First-principles data

Q: What does r2SCAN+rVV10 give for MgSb2Se4 (space group C2/m)?
A: The density is 5.18 g/cm^3, the energy relative to competing phases is -3 meV per atom and the energy of cohesion is 3.23 eV/atom.

Task: estimate the r2SCAN+rVV10 result for N4Ti6Zn (space group Cmcm).
Answer: shear modulus G 130 GPa and modulus of elasticity in tension 327 GPa

Task: estimate the HSE result for AgMgInSe3 (space group C2221).
Answer: computed energy band gap 1.69 eV

Task: estimate the r2SCAN, against HSE06's band edges result for an interstitial zinc atom in Ag3S4Sb (space group Pmn21).
Answer: donor transition level below the conduction band minimum 0.49 eV and energy separation between the deepest defect level and the nearest band edge 0.55 eV

Task: estimate the r²SCAN result for GePd5Sb (space group P4/mmm).
Answer: density 10.62 g/cm^3, energy relative to competing phases 17 meV per atom, energy of cohesion 4.30 eV/atom and D(EF) 0.38 per eV per atom

Q: What does r2SCAN+rVV10 give for VMo3Sb4O4F36 (space group P1)?
A: The density is 3.89 g/cm^3, the energy relative to competing phases is 31 meV per atom and the energy of cohesion is 4.13 eV/atom.

Q: What does r²SCAN give for AuGa15Ir24La8 (space group Cmm2)?
A: The magnetization M is 0.00 Bohr magnetons per atom.

Q: What does r²SCAN give for ScNbNi6 (space group Pmm2)?
A: The density is 8.29 g/cm^3, the energy relative to competing phases is 31 meV per atom, the energy of cohesion is 5.11 eV/atom and the D(EF) is 0.47 per eV per atom.

Q: What does r²SCAN give for Co4Ga3Sn (space group R-3m)?
A: The ΔHf is -0.05 eV/atom.

Q: What does RPBE give for NbW5 (space group Cmmm)?
A: The DFT-RPBE adsorption energy E_ads of O is -1.69 eV and the DFT-RPBE adsorption energy E_ads of C is 0.74 eV.

Task: estimate the r2SCAN+rVV10 result for the (101) surface of scheelite-type NaTcO4 (space group I41/a) (remark: about 1.1 eV more on a face of like energy).
Answer: χ (semilocal DFT) 4.16 eV and ionization potential (semilocal DFT) 7.24 eV

Task: estimate the GGA-PBEsol result for Hf6CN2 (space group P-31m).
Answer: magnetization M 0.00 Bohr magnetons per atom